DFT results

HSE06 ΔSCF on r²SCAN geometries predicts that C on S's site next to C on S's site in 2H-MoS2 [P63/mmc] (2H polytype, at the measured lattice, charge -2, atom: S with 3 Mo at 2.39 to 2.42 Å, 3.2 Å from the defect) (remark: such values missed their lab check, which had only other elements) has a ΔBE(S 2p) vs. defect-free bulk of -0.98 eV. r²SCAN ΔSCF gives S on O's site next to S on O's site in alpha-quartz SiO2 [P3221] (charge +2, atom: S with 1 S at 2.13 Å and 2 Si at 2.21 to 2.32 Å, part of the defect) (remark: such values missed their lab check, which had only other elements; less sure, as charge may have moved towards the hole) a S 2p core-level shift with respect to S_O in the 0 charge state of 4.15 eV and a final-state contribution to the S 2p core-level shift relative to S on the O site in charge state 0 of -0.63 eV. PBEsol ΔSCF on r²SCAN geometries predicts that the sulfur–germanium complex (S_Si–Ge_Si) in elemental silicon-I (charge +2, atom: S with 3 Si at 2.39 to 2.40 Å and 1 Ge at 2.59 Å, part of the defect) (remark: such values missed their lab check, which had only other elements; one k-point can split like atoms by about 0.3 eV; less sure, as charge may have moved towards the hole) has a S 2p core-level shift with respect to S_Si in the 0 charge state of 1.12 eV.